DFT results

compound	symmetry	system	method	electron affinity [eV]
ordered Si₀.₅Sn₀.₅ (101̄0) surface	#186	3.7 Å thick hydrogen-passivated film	GGA-PBE	3.47